At the PBEsol on HSE06 geometries level, a N antisite on the Al site (N_Al) in wurtzite aluminium nitride (charge +1, spin 1/2, about Cs symmetry, nucleus: Al with 4 N at 1.85 to 1.98 Å, 2.8 Å from the atom with the most spin, mean of 2 alike) (remark: the isotropic part lacks core polarization) shows a ²⁷Al Fermi contact coupling A_iso of 36.6 MHz and a b(²⁷Al) = (A∥ − A_iso)/2 of 3.26 MHz.
At the r2SCAN on HSE06 geometries level, a missing Al atom (v_Al) in theta-aluminium oxide (charge -2, spin 1/2, on the Al site with 4 O at a mean 1.77 Å, about Cs symmetry, nucleus: Al with 4 O at 1.75 to 1.77 Å, 4.31 Å from the atom with the most spin, mean of 2 alike) (remark: the isotropic part lacks core polarization) shows a ²⁷Al Fermi contact coupling A_iso of 0.78 MHz and a b(²⁷Al) = (A∥ − A_iso)/2 of 0.38 MHz.